Calculated properties

crystal	symmetry	case	theory	remark	result
trigonal AuSiSr	P3m1	-	DFT (PBEsol)	-	density of states within about 0.4 eV of the Fermi level 0.552 states/eV per atom
D019 Co$_{3}$Ti	-	-	DFT (PBEsol)	-	largest spin moment on one atom 1.036 μB
(100)-oriented tetragonal Ag$_{2}$BBaSe$_{4}$ surface	I-42m	13.6 Å thick film	hybrid DFT (HSE06)	-	work function 5.45 eV
rhombohedral La$_{3}$Ru$_{2}$	R-3c	neutral Ar interstitial defect, periodic cell with 30 atoms	hybrid DFT (HSE06)	doubtful: the cells may differ in a second way, such as a distortion that only some of them made, so their differences needn't come from the stated change	density of states within about 0.4 eV of the Fermi level 0.447 states/eV per atom